Simulation summary

When monoclinic Zr<sub>2</sub>Ti<sub>2</sub>As<sub>4</sub>TeSe<sub>3</sub> [C2] is calculated with N12 (remark: doubtful: it includes the strain energy of another functional's geometry), the E<sub>mix</sub> (ref. ZrTiAs<sub>2</sub>Te<sub>2</sub> and ZrTiAs<sub>2</sub>Se<sub>2</sub>, both Imm2) is 14.24 meV per atom.